Computed values

Y4RuSe2 in Cmcm by r2SCAN+rVV10 => density of states at the Fermi level 0.61 per eV per atom
Sr<sub>3</sub>Ir<sub>4</sub>Ge<sub>4</sub> in Immm, No. 71 by DFT (r2SCAN) => density of states at the Fermi level 0.41 per eV per atom
cubic HfRhSr2O6 in Fm-3m by DFT (r2SCAN) => density of states at the Fermi level 0.33 per eV per atom
Mg<sub>3</sub>IrCu in Cmcm, No. 63 by DFT (r2SCAN) => density of states at the Fermi level 0.34 per eV per atom
MgRuIn<sub>4</sub> in I4/mcm, No. 140 by DFT (r2SCAN) => density of states at the Fermi level 0.58 per eV per atom
Sr<sub>4</sub>Rh<sub>3</sub>C<sub>5</sub> in C2/m, No. 12 by DFT (r2SCAN) => density of states at the Fermi level 0.26 per eV per atom
Sr2Pt3AuAl4 in P-4m2 by DFT (r2SCAN) => density of states at the Fermi level 0.50 per eV per atom
Pt<sub>2</sub>O<sub>2</sub>F<sub>3</sub> in C2/c, No. 15 by DFT (r2SCAN) => density of states at the Fermi level 0.20 per eV per atom